Computed values

[r2SCAN-D4/SMD//B3LYP-D4] aqueous-phase hydrolysis of the B–N linkage in the cluster B(NH2)(OH)-NHB(NH2)2 modelling boron nitride, associative mechanism, in pure water, 3 extra water molecules treated explicitly (remark: this method missed its lab check): reactant-complex free energy at 25 °C, referenced to the free reactants = 8.6 kJ mol⁻¹, Gibbs free energy of the first intermediate (adduct) relative to the separated reactants at 25 °C = 67.4 kJ mol⁻¹, free energy at 25 °C of the second activated complex (3 hydrogen transfers) relative to the sum of the individual reactant free energies = 65.2 kJ mol⁻¹, relative Gibbs energy of the adduct INT2 (25 °C, separated reactants as zero) = 4.6 kJ mol⁻¹, Gibbs free energy of the third intermediate (adduct) relative to the separated reactants at 25 °C = 19.9 kJ mol⁻¹, ΔG(isolated reactants → H-transfer TS4) at 25 °C = 18.5 kJ mol⁻¹
[ωB97M-V/SMD//B3LYP-D4] reaction of HF with Ga(OH)2(H2O)–AsH2 (model compound for GaAs) that cleaves the Ga–As linkage in aqueous solution, 4 additional explicit water molecules, 1 M etchant, pathway in which the metal first binds the incoming group (remark: this method missed its lab check; includes the metal's uptake of water; the metal may hold too few waters): reactant-complex free energy at 25 °C, referenced to the free reactants = -7.4 kJ mol⁻¹, free energy of the Ga–F bond-forming transition state TS1 relative to the isolated reactants at 25 °C = 23.1 kJ mol⁻¹, G_rel of the 1st intermediate (intact bond, new metal-bound group other than H2O, T = 25 °C, referenced to separated reactants) = -31.1 kJ mol⁻¹, ΔG‡(TS2, H transfer) measured from the separated reactants at 25 °C = 50.5 kJ mol⁻¹, Gibbs energy of the 2nd intermediate with respect to the infinitely separated reactants at 25 °C (bond retained, new group other than water coordinated to the metal) = 0.8 kJ mol⁻¹, free energy of the product complex with respect to the isolated reactants at 25 °C = -15.0 kJ mol⁻¹
[LC-ωPBE-D3(BJ)/SMD//B3LYP-D4] H3PO4-promoted Si–O hydrolysis in water of Si(CH3)3-OH (a cluster model of low-k organosilicate glass), 3 additional explicit water molecules, 1 M etchant, associative mechanism (remark: this method missed its lab check): reactant-complex free energy at 25 °C, referenced to the free reactants = 22.6 kJ mol⁻¹, ΔG at 25 °C from the separated reactants to the first transition state (Si–O bond formation with hydrogen transfer) = 78.4 kJ mol⁻¹, relative Gibbs energy of the intermediate adduct (25 °C, separated reactants taken as zero) = 78.2 kJ mol⁻¹, free energy of the product complex with respect to the isolated reactants at 25 °C = 9.7 kJ mol⁻¹
[r2SCAN-D4/SMD//B3LYP-D4] cleavage of the Ge–Si bond by aqueous F⁻ in the Ge(SiH3)(OH)F-SiH3 cluster model of SiGe, 3 additional explicit water molecules, 1 M etchant, associative mechanism (remark: this method missed its lab check): reactant-complex free energy at 25 °C, referenced to the free reactants = 17.6 kJ mol⁻¹, Gibbs free energy of the first intermediate (adduct) relative to the separated reactants at 25 °C = 8.9 kJ mol⁻¹, ΔG of TS2 relative to the separated reactants (Ge–O formation and Ge–Si cleavage, 25 °C) = 127.0 kJ mol⁻¹, free energy of intermediate 2, with the bond cleaved and a new group on the centre, relative to the isolated reactants at 25 °C = 116.6 kJ mol⁻¹, free energy of the third activated complex (H transfer) relative to the sum of the individual reactant free energies at 25 °C = 110.9 kJ mol⁻¹, free energy of the product complex with respect to the isolated reactants at 25 °C = -22.8 kJ mol⁻¹
[r2SCAN-D4/SMD//B3LYP-D4] the aqueous cleavage of the Ga-O bond of GaCl2(H2O)-OGa(OH)2(H2O) (a cluster model of Ga2O3) by HF2⁻, 3 further explicit waters, etchant at 1 mol/L, a path on which the metal first binds the new group (remark: this method missed its lab check; includes the metal's uptake of water; the metal may hold too few waters; forms with a further bridge, which can be much lower, were left out): reactant-complex free energy at 25 °C, referenced to the free reactants = -21.2 kJ mol⁻¹, free energy of the Ga–F bond-forming transition state TS1 relative to the isolated reactants at 25 °C = -4.0 kJ mol⁻¹, G_rel of the 1st intermediate (intact bond, new metal-bound group other than H2O, T = 25 °C, referenced to separated reactants) = -34.2 kJ mol⁻¹, free energy of the second transition state (Ga–F bond formation and hydrogen transfer) with respect to the isolated reactants at 25 °C = -14.8 kJ mol⁻¹, Gibbs energy of the 2nd intermediate with respect to the infinitely separated reactants at 25 °C (bond retained, new group other than water coordinated to the metal) = -42.3 kJ mol⁻¹, G(TS3, Ga-O breaking) − ΣG(isolated reactants) at 25 °C = -14.9 kJ mol⁻¹
[PBE0-D3(BJ)/SMD//B3LYP-D4] Si–N bond cleavage in Si(CH2SiH3)(OH)2-NHSiH3 (a cluster model of SiCN) by H2F3⁻ in aqueous solution, 3 additional explicit water molecules, 1 M etchant, associative mechanism (remark: this method missed its lab check): reactant-complex free energy at 25 °C, referenced to the free reactants = 26.3 kJ mol⁻¹, free energy of the Si–F bond-forming transition state TS1 relative to the isolated reactants at 25 °C = 59.2 kJ mol⁻¹, relative Gibbs energy of the intermediate adduct (25 °C, separated reactants taken as zero) = 6.1 kJ mol⁻¹, free energy of the product complex with respect to the isolated reactants at 25 °C = -35.9 kJ mol⁻¹
[LC-ωPBE-D3(BJ)/SMD//B3LYP-D4] F⁻-induced scission of the Sn–O bond of SnF3-OSi(OH)3 (a model cluster for Sn silicate) in water, 3 additional explicit water molecules, 1 M etchant, pathway in which the metal first binds the incoming group (remark: this method missed its lab check; includes the metal's uptake of water; the metal may hold too few waters; forms with a further bridge, which can be much lower, were left out): reactant-complex free energy at 25 °C, referenced to the free reactants = -141.6 kJ mol⁻¹, free energy of TS1 with respect to the isolated reactants at 25 °C (Sn–F formation with 2 H transfers) = -82.6 kJ mol⁻¹, G_rel of the 1st intermediate (intact bond, new metal-bound group other than H2O, T = 25 °C, referenced to separated reactants) = -158.1 kJ mol⁻¹, ΔG‡(TS2, H transfer) measured from the separated reactants at 25 °C = -124.2 kJ mol⁻¹, Gibbs energy of the 2nd intermediate with respect to the infinitely separated reactants at 25 °C (bond retained, new group other than water coordinated to the metal) = -133.4 kJ mol⁻¹, free energy of the product complex with respect to the isolated reactants at 25 °C = -140.8 kJ mol⁻¹
[ωB97M-V/C-PCM//B3LYP-D4] reaction of HF with SiF3–OSiH3 (model compound for SiO2) that cleaves the Si–O linkage in aqueous solution, 4 additional explicit water molecules, 1 M etchant, associative mechanism (remark: this method missed its lab check): reactant-complex free energy at 25 °C, referenced to the free reactants = 30.7 kJ mol⁻¹, Gibbs free energy of the first intermediate (adduct) relative to the separated reactants at 25 °C = 11.0 kJ mol⁻¹, Gibbs energy of the Si–O bond-forming transition state (TS2) at 25 °C measured from the reactants at infinite separation = 24.9 kJ mol⁻¹, relative Gibbs energy of the adduct INT2 (25 °C, separated reactants as zero) = 22.6 kJ mol⁻¹, Gibbs free energy of the third intermediate (adduct) relative to the separated reactants at 25 °C = 4.7 kJ mol⁻¹, Gibbs free energy of the fourth transition state (Si-O bond cleavage) relative to the separated reactants at 25 °C = 33.9 kJ mol⁻¹
[r2SCAN-D4/SMD//B3LYP-D4] cleavage of the Si–N bond by aqueous F⁻ in the SiF3-NHCH3 cluster model of SiCN, 3 additional explicit water molecules, 1 M etchant, associative mechanism (remark: this method missed its lab check): reactant-complex free energy at 25 °C, referenced to the free reactants = 21.7 kJ mol⁻¹, Gibbs free energy of the first intermediate (adduct) relative to the separated reactants at 25 °C = -29.0 kJ mol⁻¹, relative Gibbs energy of the adduct INT2 (25 °C, separated reactants as zero) = 3.6 kJ mol⁻¹, Gibbs free energy of the third intermediate (adduct) relative to the separated reactants at 25 °C = -82.6 kJ mol⁻¹, Gibbs free energy of the fourth transition state (Si-N bond cleavage) relative to the separated reactants at 25 °C = -38.0 kJ mol⁻¹, free energy of the product complex with respect to the isolated reactants at 25 °C = -80.6 kJ mol⁻¹
[PBE0-D3(BJ)/SMD//B3LYP-D4] B–O bond cleavage in B(OH)F-OSi(OH)3 (a borosilicate glass cluster model) by H2F3⁻ in aqueous solution, 3 additional explicit water molecules, 1 M etchant, associative mechanism (remark: this method missed its lab check): reactant-complex free energy at 25 °C, referenced to the free reactants = 8.5 kJ mol⁻¹, free energy of TS1 with respect to the isolated reactants at 25 °C (B–F formation with 2 H transfers) = 26.1 kJ mol⁻¹, relative Gibbs energy of the intermediate adduct (25 °C, separated reactants taken as zero) = -24.0 kJ mol⁻¹, free energy of the product complex with respect to the isolated reactants at 25 °C = -20.0 kJ mol⁻¹
[ωB97M-V/C-PCM//B3LYP-D4] H3O⁺-assisted acid hydrolysis of the Ge-Ge σ bond in Ge(OH)3-GeH3 in water (cluster model of germanium), 3 additional explicit water molecules, 1 M etchant, associative mechanism (remark: this method missed its lab check; probably too high, as the hydronium must stay beside the bond): reactant-complex free energy at 25 °C, referenced to the free reactants = 14.7 kJ mol⁻¹, ΔG at 25 °C from the separated reactants to the first transition state (Ge–O bond formation with hydrogen transfer) = 37.8 kJ mol⁻¹, Gibbs free energy of the first intermediate (adduct) relative to the separated reactants at 25 °C = 40.7 kJ mol⁻¹, ΔG‡ of TS2 for Ge–Ge scission with 2 H transfers at 25 °C, measured from the separated reactants = 229.6 kJ mol⁻¹, free energy of intermediate 2, with the bond cleaved and a new group on the centre, relative to the isolated reactants at 25 °C = 235.2 kJ mol⁻¹, free energy of the product complex with respect to the isolated reactants at 25 °C = 51.7 kJ mol⁻¹
[DLPNO-CCSD(T)/CBS//B3LYP-D4 plus ωB97M-V/SMD solvation] cleavage of the Si–Sn bond by aqueous F⁻ in the SiH2(OH)-SnH3 cluster model of SiGeSn, 3 additional explicit water molecules, 1 M etchant, associative mechanism (remark: this method missed its lab check): reactant-complex free energy at 25 °C, referenced to the free reactants = 25.0 kJ mol⁻¹, Gibbs free energy of the first intermediate (adduct) relative to the separated reactants at 25 °C = 34.9 kJ mol⁻¹, free energy of intermediate 2, with the bond cleaved and a new group on the centre, relative to the isolated reactants at 25 °C = -11.3 kJ mol⁻¹, free energy of the third activated complex (H transfer) relative to the sum of the individual reactant free energies at 25 °C = 18.2 kJ mol⁻¹, free energy of the product complex with respect to the isolated reactants at 25 °C = -47.0 kJ mol⁻¹